{"formula": "MnP-type iridium monosilicide", "case": "(001) facet, 12.6 Å thick", "xc": "DFT (PBE)", "surface energy per unit area [J/m²]": 2.2}
{"formula": "Si2As2O", "sg": "Cmc21", "case": "(010) surface, 9.5 Å film", "xc": "MACE-MPA-0 (machine-learned potential)", "surface energy per unit area [J/m²]": 0.6}
{"formula": "orthorhombic lanthanum scandate", "sg": "Pnma, No. 62", "case": "(100) facet, 5.8 Å thick", "xc": "SevenNet-l3i5 (machine-learned potential)", "surface energy per unit area [J/m²]": 0.9}
{"formula": "MgCdSSe", "sg": "P3m1, No. 156", "case": "(11-20) facet, 6.3 Å thick", "xc": "r2SCAN meta-GGA", "surface energy per unit area [J/m²]": 0.5}
{"formula": "Hf2MnCo", "sg": "P4/mmm", "case": "(110) surface, 6.6 Å film", "xc": "PET-MAD-S 1.6 (machine-learned potential)", "surface energy per unit area [J/m²]": 2.6}
{"formula": "PbGeSSe", "sg": "Pmn21, No. 31", "case": "(010) facet, 11.5 Å thick", "xc": "PET-OMat-S (machine-learned potential)", "surface energy per unit area [J/m²]": 0.0}
{"formula": "Mg3Cd2O5", "sg": "Immm, No. 71", "case": "(010) facet, 8.9 Å thick", "xc": "DFT (PBEsol)", "surface energy per unit area [J/m²]": 0.8}
{"formula": "Co2Pd", "sg": "I4/mmm", "case": "(110) surface, 3.7 Å film", "xc": "DFT (PBEsol)", "surface energy per unit area [J/m²]": 2.3}
{"formula": "CoPd3", "sg": "Pm-3m", "case": "(111) surface, 8.9 Å film", "xc": "LDA (VWN)", "remark": "doubtful: it includes the strain energy of another functional's geometry", "surface energy per unit area [J/m²]": 2.0}
{"formula": "B1 lead(II) sulfide", "case": "(001) facet, 8.9 Å thick", "xc": "r2SCAN meta-GGA", "surface energy per unit area [J/m²]": 0.3}
{"formula": "matlockite-type BaFCl", "sg": "P4/nmm", "case": "(100) surface, 11.1 Å film", "xc": "DFT-LDA", "remark": "doubtful: it includes the strain energy of another functional's geometry", "surface energy per unit area [J/m²]": 0.6}
{"formula": "Hg2AsI", "sg": "R3m, No. 160", "case": "(11-20) facet, 8.9 Å thick", "xc": "r2SCAN meta-GGA", "remark": "doubtful: it includes the strain energy of another functional's geometry", "surface energy per unit area [J/m²]": 0.1}
{"formula": "B2 TiZn", "case": "(110) facet, 13.2 Å thick", "xc": "SevenNet-l3i5 (machine-learned potential)", "surface energy per unit area [J/m²]": 1.3}
{"formula": "cubic rubidium tetrahydroborate", "sg": "F-43m, No. 216", "case": "(001) facet, 13.9 Å thick", "xc": "PBE+D3", "remark": "doubtful: it includes the strain energy of another functional's geometry", "surface energy per unit area [J/m²]": 0.2}
{"formula": "Mg2SnSiN4", "sg": "I-4, No. 82", "case": "(100) facet, 7.1 Å thick", "xc": "DFT (PBE)", "surface energy per unit area [J/m²]": 2.8}
{"formula": "Nb2O5 (niobium(V) oxide)", "sg": "Pmmn, No. 59", "case": "(010) facet, 6.4 Å thick", "xc": "MACE-MPA-0+D3(BJ) (machine-learned potential)", "surface energy per unit area [J/m²]": 0.9}